Computed values

DFT-r2SCAN run on Na4LiOsO6 (C2/m) finished: mean spins with what they induce (Os) = 1 μB
DFT-r2SCAN run on Rb2LiRhH6 (P-3m1) finished: electron mass (in the ab plane) = 1.4 m_e, electron mass (along c) = 0.90 m_e